DFT results

At the DFT (PBEsol) level, BaSrGaVO₆ (F4̄3m, no. 216) (remark: doubtful: the cell and its end members may not have kept one structure) shows a ΔH_mix relative to Ba₂GaVO₆ (Fm3̄m) and Sr₂GaVO₆ (Fm3̄m) of 8.766 meV/atom.